Simulation summary

Task: estimate the r²SCAN+rVV10 result for the (100) surface plane of In7VSe20 (space group P1).
Answer: surface formation energy 0.23 J/m^2

Q: What does r2SCAN give for the (112) surface plane of CaMgPb (space group Pnma)?
A: The surface formation energy is 0.72 J/m^2.

Q: What does r2SCAN give for the (103) surface plane of Fe5Al4Si (space group P4/mmm)?
A: The surface formation energy is 1.92 J/m^2.

Q: What does r2SCAN give for the (151) surface plane of Ta5Au (space group Cmmm)?
A: The surface formation energy is 2.58 J/m^2.

Q: What does PBEsol give for the (111) surface of Zr4TaAl3 (space group I4/mcm)?
A: The surface formation energy is 2.00 J/m^2.

Q: What does LDA give for the (102) surface plane of Sc3HfSi8 (space group Pmm2)?
A: The surface formation energy is 1.73 J/m^2.

Task: estimate the r²SCAN+D4 result for the (0001) surface plane of 3R-tantalum carbosulfide.
Answer: surface formation energy 0.15 J/m^2

Task: estimate the r2SCAN result for the (100) surface plane of Cu2HgIn2S5 (space group Cm).
Answer: surface formation energy 0.52 J/m^2